Computed values

r2SCAN+rVV10 predicts that a film of SnO2 (100) [P4_2/mnm] on LaAlO3 (110) [Pm-3m] has a work of interfacial separation of 2.12 J/m^2, a shortest film–substrate distance of 1.83 Å and an interface dipole barrier of 1.64 eV.

r2SCAN+rVV10 with HSE06 band edges predicts that P42/mnm GeO2(100) on Pnma AlO2H(100) has a VBM of GeO2 relative to AlO2H of -0.162 eV and a CBM of GeO2 relative to AlO2H of -4.26 eV.

r2SCAN+rVV10 predicts that TaW4 (C2/m) (partner: Zn(0001)) has a work of adhesion to Zn(0001) (r2SCAN+rVV10) of 3.86 J/m^2 and an adhesion-to-cohesion ratio for contact with zinc (0001) at the r²SCAN-rVV10 level of 3.25.

r2SCAN+rVV10 with HSE06 band edges gives CaF2 (111) [Fm-3m]/TbPO4 (110) [I4_1/amd], lattice match 2 (remark: 4f levels left out) a VBM of CaF2 relative to TbPO4 of -2.29 eV and a CBM of CaF2 relative to TbPO4 of -0.707 eV.